Computed values

tetragonal Co2Pd2AsP [P4mm] | DFT (r2SCAN) | ħω_p,a 2.6 eV | plasma energy along the c axis 2.5 eV
monoclinic Ba6Ge2NF [P2_1/c], conduction electrons | r²SCAN + SOC (remark: The undoped crystal's own electrons and holes change the coefficient by 10 μV/K or more up to 10¹⁸ per cm³ at 600 K and up to 10¹⁹ at 900 K, and the second set's often at heavier doping and lower temperature too. Those values hang on the gap, and on giving electrons and holes the same relaxation time. r2SCAN usually makes a gap too narrow. HSE06 gives these bands a gap of 0.78 eV) | Seebeck coefficient α for a doping density of 1e+18/cm³ at 900 K -66 μV K⁻¹ | Seebeck coefficient α for a doping density of 1e+19/cm³ at 900 K -297 μV K⁻¹ | Seebeck coefficient α for a doping density of 1e+20/cm³ at 900 K -249 μV K⁻¹ | Seebeck coefficient α for a doping density of 1e+21/cm³ at 900 K -117 μV K⁻¹
U3TiGe5 [P63/mcm] | DFT-PBEsol | electron-phonon coupling strength in the minority spin channel 0.27 | electron–phonon transport coupling constant λtr for minority-spin carriers 0.28
rhombohedral HfP2Se6 [R3], at 300 K | r²SCAN+rVV10 | a-axis κph within one 100 nm crystallite 2.1 W/m-K | single-grain lattice thermal conductivity κl (b axis, 100 nm grain) 2.1 W/m-K | phonon thermal conductivity in the c direction inside one 100 nm grain 0.51 W/m-K
BaIrGe3 [I4mm] | DFT (r2SCAN) | vF,rms 0.62 ×10⁶ m/s | ħω_ln 14 meV | root-mean-square phonon energy ħω_2 weighted by electron–phonon coupling 16 meV | EPC constant λ × second moment of the phonon energy ⟨ω²⟩ 99 meV² | phonon energy ħω where cumulative λ(ω) reaches λ/2 14 meV | maximum phonon energy 28 meV
trigonal Ba2NiFe10Sn2O22 [P-3m1], at 600 K | r²SCAN+U | heat-carrier mean free path (median) 21 nm | median vg of heat-carrying phonons 2.9 km s⁻¹ | median relaxation time of heat-carrying phonons 5.4 ps
Ta5Sb4 [I4/m] | DFT (r2SCAN) | % change in a per 1% change in cell volume 0.30 | relative change in cell parameter c (%) for a relative volume change of 1% 0.40
pyrochlore Dy2V2O7 | r²SCAN+U and HSE06 | wavenumber ν̃ of the most intense IR line 353 cm⁻¹ | intensity of the strongest IR band 5151 km/mol | total intensity of the IR-active modes 19001 km/mol | largest ωLO among the polar modes 733 cm⁻¹
NaCl-type HoP, free holes | r²SCAN + SOC (remark: The undoped crystal's own electrons and holes change the coefficient by 10 μV/K or more up to 10²⁰ per cm³ at 300 K, up to 10²¹ at 600 K and up to 10²¹ at 900 K, and the second set's often at heavier doping and lower temperature too. Those values, of which some even have their sign reversed, hang on the overlap, and on giving electrons and holes the same relaxation time. r2SCAN can close a real gap. In the DFT code and without spin-orbit coupling, HSE06 gives these bands no gap) | Seebeck coefficient α for a doping density of 1e+18/cm³ at 900 K -13 μV K⁻¹ | Seebeck coefficient α for a doping density of 1e+19/cm³ at 900 K -12 μV K⁻¹ | Seebeck coefficient α for a doping density of 1e+20/cm³ at 900 K -9 μV K⁻¹ | Seebeck coefficient α for a doping density of 1e+21/cm³ at 900 K 28 μV K⁻¹
PbSbO2Cl [Cmcm] | DFT (r2SCAN) | Fröhlich α (electrons) 1.82 | Eb (electron polaron) 69 meV | electron-polaron mass m_pol 0.47 m₀ | hole–LO-phonon Fröhlich coupling αh 4.97 | binding energy of the hole polaron 207 meV | effective longitudinal optical phonon frequency 37 meV
monoclinic Bi2O2Se [C2/c], conduction electrons | r²SCAN + SOC (remark: The undoped crystal's own electrons and holes change the coefficient by 10 μV/K or more up to 10¹⁸ per cm³ at 900 K, and the second set's often at heavier doping and lower temperature too. Those values hang on the gap, and on giving electrons and holes the same relaxation time. r2SCAN usually makes a gap too narrow. HSE06 gives these bands a gap of 1.41 eV) | maximum power factor divided by relaxation time at 300 K 5.9 ×10¹⁰ W/(m K² s) | maximum power factor divided by relaxation time at 600 K 15 ×10¹⁰ W/(m K² s) | maximum power factor divided by relaxation time at 900 K 26 ×10¹⁰ W/(m K² s)
monoclinic Zn2TeS [Cm] | DFT (r2SCAN) | NLO coefficient d_powder 21.4 pm/V | d_max for E(2ω) ∥ E(ω) 33.3 pm/V | Miller's rule coefficient Δ 0.112 pm/V